Calculated properties

[r2SCAN meta-GGA] Li₄K₂Te₅ (Immm, no. 71): theoretical density = 3.89 g/cc, energy above the convex hull of competing phases = 112 meV per atom, crystal binding energy relative to isolated atoms = 2.69 eV per atom
[r2SCAN meta-GGA] AlTi₅Sb₂ (I4/mcm, no. 140): cell volume per atom = 18 A^3/atom
[r2SCAN meta-GGA] AuYGe (P6₃mc, no. 186): majority-minus-minority spin polarisation of the current = 0.0 %, minimum plasma energy ħω_p over all directions = 0.80 eV, largest principal value of the plasma frequency tensor = 1.36 eV, bulk resistivity times mean free path, ρ_0λ = 138.5 10⁻¹⁶ Ω m², ρλ figure of merit along the optimum axis = 109.4 10⁻¹⁶ Ω m², ρ × λ (worst-case axis) = 295.2 10⁻¹⁶ Ω m²
[DFT (PBEsol)] BaGe₃ (P6₃/mmc, no. 194): theoretical density = 6.00 g/cc, electronic density of states at the Fermi level N(E_F) = 0.34 per eV per atom
[r2SCAN meta-GGA] Tl₃Hg₄Tm (Im3̄m, no. 229) (remark: 4f moments left out): magnetization M = 0.0 Bohr magnetons per atom
[r2SCAN meta-GGA] Zn₄CsP₃ (P4/mmm, no. 123): ε(0) = 22
[isotropic Eliashberg theory in PBEsol] GaCuPt₄Ge (P4/mmm, no. 123): isotropic Migdal–Eliashberg critical temperature = 0.0 K
[HSE06 hybrid DFT] SnHgTl₂Te₄ (I4̄2m, no. 121): calculated direct band gap = 0.81 eV